Simulation summary

## baddeleyite-type HfO2, Rh_Hf, total magnetic moment 2 μB for q = +1 and 1 μB for q = 0
DD-r2SCAN + one-dimensional multiphonon theory with HSE06 coupling results
remark: the spin is unsure; the carrier changes its orbital on the way; the host also self-traps holes; from an extrapolated curve; such values missed their lab check badly, and real capture can be far faster
direct nonradiative multiphonon hole capture cross section at T = 300 K, initial charge state 0: 7e-17 cm²

## bare Mo(110), reaction InCp → C5H4In* + H* (by C-H scission; InCp = (cyclopentadienyl)indium), 1.12 nm² cell, gas at 10 Pa
transition-state theory on rev-vdW-DF2//r2SCAN+rVV10 results
remark: this method missed its lab check on sticking probabilities; a higher saddle may lie on the way; the adsorbed molecule has a nearly broken bond; with estimated vibrations
log10 of the net rate per site in s⁻¹ at 150 °C, ignoring competing reactions: 4.3
log10 of the net rate per site in s⁻¹ at 250 °C, ignoring competing reactions: 4.2
log10 of the net rate per site in s⁻¹ at 350 °C, ignoring competing reactions: 4.2
log10 of the net rate per site in s⁻¹ at 450 °C, ignoring competing reactions: 4.2

## Si–O bond cleavage in SiF3-OSi(OH)F2 (a cluster model of SiO2) by HF together with H3O⁺ in aqueous solution, explicit solvation by 3 extra waters, 1 molar etchant in preassociated form, associative channel
ωB97M-V/SMD//B3LYP-D4 results
remark: this method missed its lab check
relative Gibbs energy of the post-reaction complex (25 °C, separated reactants as zero): 30.0 kJ/mol

## a free-standing (100) film of 6 cation layers cut from polar orthorhombic (Pca21) ZrO2, polar axis c, 1×2 cell, bare, doped with 1 Sr for Zr and 1 O vacancy per 51 Å² cell, dopants in the second cation layer
r2SCAN+rVV10 results
remark: this method missed its lab check; includes a move of the O vacancy to the surface; the doped film is only metastable with the dopants in the middle
segregation energy from the film's middle (negative if favorable): -0.649 eV per Sr

## elementary step HCOOH* → HCO* + OH* over Ru(0001) in the presence of 9.8 preadsorbed CO species per nm², periodic surface cell of 1.02 square nanometres
harmonic transition-state theory on rev-vdW-DF2 results
remark: this method missed its lab check on clean surfaces' barriers; the barrier may be too high, as the path starts above the reactants' lowest state; any barrier to entering the layer is left out
log10 of the unblocked reaction probability per gas-surface encounter at 300 °C (no blocking by the layer): -3.9

## Si (Fd-3m) with B on 0.781% of the Si sites (3.9×10²⁰ cm⁻³), periodic array of neutral dopants, at the undoped r2SCAN lattice, no spin-orbit coupling
HSE06 on r2SCAN geometries results
remark: this method missed its lab check
calculated ΔE_g on doping (host-like band edges): -0.026 eV

## the reaction MoOI2* → MoOI* + I* on Si-terminated Mo3Si(110)
r2SCAN+rVV10//rev-vdW-DF2 results
remark: the same calculation in rev-vdW-DF2 missed its lab check
reaction barrier measured from the adsorbed reactant: 0.31 eV

## amorphous In-Ga oxide (In:Ga = 1:1), O atom (bonded to 3 In and 1 Ga; 2.64 Å from the defect) at interstitial H (charge -1; as a hydroxyl; nearest metals Ga at 2.3 Å, In at 2.5 Å, In at 2.7 Å, In at 2.7 Å and In at 2.9 Å)
r2SCAN meta-GGA results
remark: such values missed their lab check; a learned potential made the glass; metals trap two of the electrons, and in HSE06 such forms are almost never as stable as charge +1
¹⁷O QCC (C_Q): -2.78 MHz
electric-field-gradient (EFG) asymmetry η: 0.40

## La_Hf–V_O pair at the 180° domain wall lying in the (100) plane of the polar o-phase (Pca2₁) of HfO2, with the tetragonal pattern reversed and the polar layers in register, charge +1, defect at (0, 0, 0) and (-0.25, -0.25, -0.25) of the non-polar parent's cell, 3-fold O site, one defect per 51 Å² of wall, wall moving with oxygen crossing the cation plane
LDA on r2SCAN+rVV10 geometries results
remark: not checked against measurements
domain-wall motion barrier without the defect, for the same wall area: 0.124 eV

## Σ3 (112)[1-10] symmetric tilt grain boundary in fcc Al
r2SCAN meta-GGA results
remark: this method missed its lab check
grain boundary energy: 0.508 J m-2
area-normalised excess volume: 0.34 Å

## adsorbed CH3CH(CH3)NCCH2 on Si-terminated NiSi2(111)
detailed balance with unit sticking on r2SCAN+rVV10//rev-vdW-DF2 results
remark: the same calculation in rev-vdW-DF2 missed its lab check on binding energies
common logarithm of the desorption rate coefficient k_des in s⁻¹ at 200 °C: -6.4
common logarithm of the desorption rate coefficient k_des in s⁻¹ at 300 °C: -1.9
common logarithm of the desorption rate coefficient k_des in s⁻¹ at 400 °C: 1.2

## hydroxyl-covered (0001) face of alpha-Al2O3 bearing 15.3 bridged OH groups per square nanometre, O atom (in C5HF6O2, which has no bond to the surface; bonded to C; accepting an H bond from O; one of 2 alike) of reacted hexafluoroacetylacetone (enol) (split into C5HF6O2 (with no bond to the surface) and H (on O)), surface coverage 0.73 nm⁻²
HSE06 ΔSCF on r2SCAN+rVV10 geometries results
remark: not checked against measurements; other products may be lower
core-level O 1s binding-energy shift (relative to O bonded to C in gaseous Hhfac): -3.17 eV

## gaseous Hf(SiH3)4, name: tetrakis(silyl)hafnium
ωB97X-D3(BJ) results
centre-to-ligand Hf–Si distance: 2.716 Å
smallest Si–Hf–Si valence angle: 109 deg
largest angle subtended at Hf by two Si atoms: 110 deg

## wurtzite ZnO [P63mc], Ga on Zn's site next to a vacancy of Zn, charge +1, spin 1, about Cs symmetry, nucleus: O with 4 Zn at 1.96 to 1.98 Å, 3.02 Å from the atom with the most spin, mean of 2 alike
r2SCAN on HSE06 geometries results
remark: in a test radical the isotropic part was over 25% off the all-electron value
isotropic hyperfine parameter a for ¹⁷O: -2.15 MHz
anisotropic ¹⁷O hyperfine coupling constant b (A∥ = a + 2b): -3.47 MHz

## amorphous In-Ga-Zn-O (In:Ga:Zn = 2:1:1), In atom (bonded to 6 O; 2.87 Å from the defect) at interstitial H (charge +1; as a hydroxyl; nearest metals In at 2.6 Å, Ga at 2.6 Å, In at 2.6 Å, Ga at 2.6 Å and In at 2.9 Å)
r2SCAN meta-GGA results
remark: not checked against measurements; a learned potential made the glass; includes a lasting rearrangement of the glass; without the cell's charged background, about 0.2 eV higher per unit of positive charge; with the core hole its sign may differ
In 1s binding energy shift in the initial-state approximation, relative to the In mean in the pristine film: -0.28 eV
initial-state contribution to the In 1s binding energy shift, referenced to the same atom with no defect present: 0.13 eV

## Ru2Si [#62], chlorine substituting for ruthenium, 4c ruthenium site, first neighbor a silicon atom 2.45 Å away
r2SCAN meta-GGA results
relaxation volume in a 192-site supercell: 6.5 Å3
minimum interatomic distance between the defect atom and Ru: 2.25 Å
distance of the Cl defect atom from the centre of its site: 0.63 Å
Q_Bader(Cl), defect atom: -0.53 e

## substrate-free ZrO2 film 8 cation layers thick, cut parallel to the (112) plane of the tetragonal P42/nmc crystal, planes indexed in a 3.6 × 3.6 × 5.2 Å lattice, strained by +1.5% along both in-plane axes, bare surfaces
r2SCAN+rVV10 results
remark: the same calculation in HSE06 missed its lab check; it may have no barrier to the lower form; only metastable; the k-mesh can miss a band edge
bulk-referenced ionization potential (average of the two surfaces): 7.01 eV

## amorphous In-Ga-Zn-O (In:Ga:Zn = 3:1:1), O atom (bonded to 2 In and 1 Ga; 3.23 Å from the defect) at interstitial H (charge +1; as a hydroxyl; nearest metals In at 2.4 Å, In at 2.8 Å, Zn at 2.8 Å, In at 2.8 Å and In at 2.9 Å)
HSE06 on r2SCAN geometries results
remark: such values missed their lab check; a learned potential made the glass
¹⁷O QCC (C_Q): 5.63 MHz

## Sr-doped anatase TiO2 with 1 Sr substituting for Ti and 1 oxygen vacancy per 16 formula units, min-energy config. found, stress = 0, SG Pm
r2SCAN+rVV10 results
remark: not checked against measurements
mean bond distance around Ti: 1.928 Å
shortest Ti–X bond (X = any bonded atom): 1.716 Å
ECoN(Ti): 5.5
greatest distance of any Ti atom from its ideal site: 0.29 Å
mean bond distance around Sr: 2.407 Å
shortest Sr–X bond (X = any bonded atom): 2.333 Å

## SiO2(101) (α-cristobalite, 4.9 single silanols/nm²), band of the bend of OH bonded to Si (mixed with the motion of the slab's own bonds; the 2nd highest in wavenumber of 3 such; one mode per cell) at the reacting site before the step Hf-O-H* + HfCl4 → Hf-O-HfCl3* + HCl (earlier: HfCl4 binds at O-H and loses Cl as HCl, then H2O replaces the grafted group's Cl with OH, releasing HCl (three times)), slab model with a cell area of 1.6 nm²
DFT (PBEsol) results
remark: such values missed their lab check in r2SCAN+rVV10
harm. freq.: 991 cm^-1

## single Cu adatom on the W(110) surface whose outermost layer is one-quarter Mo
r2SCAN+rVV10 results
remark: not checked against measurements; the added element's arrangement is assumed
adatom migration barrier for hopping in the most favorable direction: 0.396 eV

## 4H-SiC, Rh_i, total magnetic moment 2 μB for q = +1 and 1 μB for q = 0, metastable configuration at q = 0
HISS results
remark: the spin is unsure; the carrier changes its orbital on the way; one vibration describes it poorly; such barriers missed their lab check, and real ones can be far lower
Marcus barrier for conduction-band electron capture by the +1 charge state: 0.09 eV

## reaction [TiO(C3H2O4)(H2O)3](aq) ⇌ [Ti(C3H2O4)(OH)3(H2O)]⁻(aq) + H⁺(aq), ligand, in any protonation state: malonate
ωB97M-V/SMD//B3LYP-D4 with no outer waters and a literature proton hydration energy results
remark: this method missed its lab check; the method's mean absolute error on like measurements is 4.1 log units
ionisation constant pKa at 25 °C: -0.1
standard reaction free energy ΔG° at 25 °C: -0.5 kJ/mol

## D022 VAl3
rev-vdW-DF2 results
nearest-neighbor Al-Al distance: 2.655 Å
shortest Al-V interatomic distance: 2.655 Å